DFT results

Ru (0001), bare, reaction TaCl5 → TaCl4* + Cl* at a full inhibitor layer of (dimethylamino)trimethylsilane (bound by SiMe3(NMe2) → SiC5H14N* + ½ H2; 1.9 per nm²), less one molecule per cell,, 1.57 nm² cell, gas at 10 Pa | transition-state theory on r²SCAN+rVV10 (remark: not checked against measurements; an unconfirmed saddle; the product can fall back, so it assumes a further step that takes 1 s; with estimated vibrations) | base-10 logarithm of the per-site net rate in s⁻¹ at 250 °C, assuming no competing reactions: 1.0 | base-10 logarithm of the per-site net rate in s⁻¹ at 400 °C, assuming no competing reactions: 0.9 | base-10 logarithm of the per-site net rate in s⁻¹ at 550 °C, assuming no competing reactions: 0.8
amorphous HfO2 film surface with an areal OH density of 6.7/nm², reaction O-H* + HfCpCl3 → O-HfCl3* + CpH (HfCpCl3 = trichloro(cyclopentadienyl)hafnium) at a full inhibitor layer of acetic acid (bound by AcOH + OH* → C2H3O2* + H2O; 6.7 per nm²), less one molecule per cell,, 1.19 nm² cell, gas at 10 Pa | transition-state theory on r²SCAN+rVV10 (remark: not checked against measurements; a lower path may exist; a surface atom is drawn up, over an unknown barrier; an unconfirmed saddle; one patch of a glass that a learned potential made; the top may be a constrained point on the way into the layer; with estimated vibrations) | base-10 logarithm of the per-site net rate in s⁻¹ at 150 °C, assuming no competing reactions: -10.4 | base-10 logarithm of the per-site net rate in s⁻¹ at 250 °C, assuming no competing reactions: -8.7 | base-10 logarithm of the per-site net rate in s⁻¹ at 350 °C, assuming no competing reactions: -7.6